Computed values

Formula	Space group	Case	Functional	Remark	Formation energy [eV]
cubic Ru3 Ta1	Pm-3m	neutral V_Ru, 32-atom cell, Ru-rich growth conditions	PBE	-	2.4
GaAlBAs3	P3m1	neutral Al-on-Ga antisite, 24-atom cell, from the pure elements	optB88-vdW	doubtful: it includes the strain energy of another functional's geometry	-0.5
L12 NbRu3	Pm-3m	neutral Nb-on-Ru antisite, 32-atom cell, Ru-rich	SevenNet-0 (machine-learned potential)	-	0.5
trigonal Al3 Cu1 Pt1	P3m1	neutral Cu_Pt, 30-site supercell, all Δμ = 0 relative to the elemental phases	MACE-MPA-0 (machine-learned potential)	-	2.1
rhombohedral C1 Ca1 N2	R-3m	neutral Cu_i, 32-site supercell, all Δμ = 0 relative to the elemental phases	r²SCAN	-	4.0
monoclinic Al4 O8 Si1	C2/m	neutral V_Al (4-fold site), 26-site supercell, all Δμ = 0 relative to the elemental phases	SevenNet-l3i5 (machine-learned potential)	-	11.5
orthorhombic ordered Cd0.75Zn0.25S0.5Te0.5	Cmm2	neutral V_Cd (site 1 of 2), 32-site supercell, all Δμ = 0 relative to the elemental phases	PBE+D4	doubtful: it includes the strain energy of another functional's geometry	2.5
orthorhombic ordered Mo0.75W0.25S2	Imm2	neutral W_Mo (site 1 of 2), 24-site supercell, all Δμ = 0 relative to the elemental phases	r²SCAN	doubtful: it includes the strain energy of another functional's geometry	0.2
trigonal ordered In0.75Ga0.25Se	P3m1	neutral In_Ga (site 2 of 2), 48-site supercell, all Δμ = 0 relative to the elemental phases	PBE+D4	doubtful: it includes the strain energy of another functional's geometry	0.0
rhombohedral ordered In0.5Ga0.5S	R3m	neutral V_S (next to 3 In), 28-site supercell, all Δμ = 0 relative to the elemental phases	LDA	doubtful: it includes the strain energy of another functional's geometry	2.1
trigonal ordered Si0.5Ge0.375Sn0.125	P3m1	neutral V_Si (next to 4 Si), 32-site supercell, all Δμ = 0 relative to the elemental phases	PBEsol	-	2.4
trigonal Al2 C1 Hf4 N1	P-3m1	neutral V_N, 32-site supercell, all Δμ = 0 relative to the elemental phases	LDA	doubtful: it includes the strain energy of another functional's geometry	5.9
A15 Nb3Al	Pm-3n	neutral Nb-on-Al antisite, 32-atom cell, Al-rich	SCAN	doubtful: it includes the strain energy of another functional's geometry	0.7
trigonal Bi1 Ge1 Sb3 Te7	P3m1	neutral V_Te (site 6 of 7), 36-site supercell, all Δμ = 0 relative to the elemental phases	rev-vdW-DF2	doubtful	1.9
monoclinic ordered Sn0.5Ge0.5Si2N4	Pm	neutral V_N (site 6 of 8), 28-site supercell, all Δμ = 0 relative to the elemental phases	PBEsol	doubtful: it includes the strain energy of another functional's geometry	5.2
rhombohedral C4 Nb1 Zr3	R-3m	neutral V_C (next to 3 Nb and 3 Zr), 32-site supercell, all Δμ = 0 relative to the elemental phases	r2SCAN+rVV10	doubtful: it includes the strain energy of another functional's geometry	1.3
cubic ordered InSb0.75As0.25	P-43m	neutral In_As, 32-site supercell, all Δμ = 0 relative to the elemental phases	AM05	doubtful: it includes the strain energy of another functional's geometry	1.3
Cd4S3Se	P3m1	neutral S vacancy (site 1 of 3), 32-atom cell, from the pure elements	PBEsol	doubtful: it includes the strain energy of another functional's geometry	3.0
trigonal C2 Nb1 Si1	P3m1	neutral V_Nb (site 1 of 2), 32-site supercell, all Δμ = 0 relative to the elemental phases	PET-OMat-S (machine-learned potential)	-	3.1
monoclinic ordered Sb2S1.5Se1.5	Pm	neutral V_Sb (next to 3 S and 3 Se), 40-site supercell, all Δμ = 0 relative to the elemental phases	rev-vdW-DF2	-	2.4
rhombohedral S1 Sb2 Se1 Te1	R3m	neutral Sb_S, 35-site supercell, all Δμ = 0 relative to the elemental phases	LDA	doubtful: it includes the strain energy of another functional's geometry	0.7
Al1 As1	-	neutral As_Al, 32-atom cell, Al-rich growth conditions	PBEsol	-	3.1
spinel ZnGa2O4	Fd-3m	neutral Zn vacancy, 28-atom cell, from the pure elements	PBEsol	-	6.6
trigonal Hf1 N2 Nb1	P3m1	neutral V_Nb, 36-site supercell, all Δμ = 0 relative to the elemental phases	LDA	doubtful: it includes the strain energy of another functional's geometry	3.7